DFT results

We ran DFT-r2SCAN on CdGaAsPo (space group P3m1) and found that its enthalpy of formation is -0.23 eV atom⁻¹.